DFT results

1. gas-phase dissociation GaPhCl2 → GaCl2 + Ph: PBE0-D3(BJ)//ωB97X-D3(BJ) (remark: not checked against measurements) bond dissociation energy D_0 3.55 eV
2. the gas-phase dissociation BCl3(thf) → BCl3 + THF, thf: tetrahydrofuran: B2GP-PLYP-D3(BJ)//ωB97X-D3(BJ) (remark: not checked against measurements) bond dissociation energy D_0 0.77 eV
3. dissociation of SiH2Br2 into SiHBr2 and H in the gas phase: CCSD(T)//ωB97X-D3(BJ) (remark: not checked against measurements) bond dissociation energy D_0 3.82 eV
4. gas-phase dissociation GaMe2(SiMe3) → GaMe(SiMe3) + CH3: PBE0-D3(BJ)//ωB97X-D3(BJ) (remark: not checked against measurements) bond dissociation energy D_0 3.01 eV
5. the gas-phase dissociation SiH2MeCl → SiH2Cl + CH3: r²SCAN-D4//ωB97X-D3(BJ) (remark: not checked against measurements) bond dissociation energy D_0 3.57 eV
6. gas-phase dissociation ZnMe(NSi2H6) → ZnMe + NSi2H6: ωB97M-V//ωB97X-D3(BJ) (remark: not checked against measurements) bond dissociation energy D_0 4.08 eV
7. dissociation of ZrF4(CO) into ZrF3(CO) and F in the gas phase: r²SCAN-D4//ωB97X-D3(BJ) (remark: not checked against measurements) bond dissociation energy D_0 6.20 eV
8. the gas-phase dissociation CF2ClCF2Cl → CF2ClCFCl + F, parent molecule: 1,2-dichlorotetrafluoroethane: PBE0-D3(BJ)//ωB97X-D3(BJ) (remark: not checked against measurements) bond dissociation energy D_0 4.74 eV
9. unimolecular gas-phase decomposition of Ag(C2H4) to Ag + C2H4: ωB97M-V//ωB97X-D3(BJ) (remark: not checked against measurements) bond dissociation energy D_0 0.09 eV
10. gas-phase dissociation InMeBr2 → InMeBr + Br: r²SCAN-D4//ωB97X-D3(BJ) (remark: not checked against measurements) bond dissociation energy D_0 3.39 eV
11. gas-phase dissociation TiCp(NMe2)3 → Ti(NMe2)3 + Cp: B2GP-PLYP-D3(BJ)//ωB97X-D3(BJ) (remark: not checked against measurements) bond dissociation energy D_0 3.76 eV
12. gas-phase dissociation Si(NH2)(OMe) → Si(NH2) + OCH3: PBE0-D3(BJ)//ωB97X-D3(BJ) (remark: not checked against measurements) bond dissociation energy D_0 4.35 eV